Computed values

## ZrTiN2 (P4/mmm), (110) surface, 4.4 Å film
DFT (PBEsol) results
electron work function: 2.56 eV

## ferroelectric NbLiO3 (No. 161)
MACE-MPA-0+D3(BJ) (machine-learned potential) results
formation enthalpy: -2.68 eV atom⁻¹
expt.: formation enthalpy = -1365.2 kJ/mol, or -2.8299 eV/atom (hexagonal, 298 K)

## PbCdSSe (R3m), (11-20) surface, 6.2 Å film
DFT (PBE) results
electron affinity χ: 3.16 eV

## trigonal ordered Ga0.5Al0.5As0.5Sb0.5 (No. 156), Ge_Sb, -2% biaxial strain in the (0001) plane (indexed on the ordered cell), 1 in 9
DFT (PBE) results
remark: doubtful: it includes the strain energy of another functional's geometry
substitution energy: -0.28 eV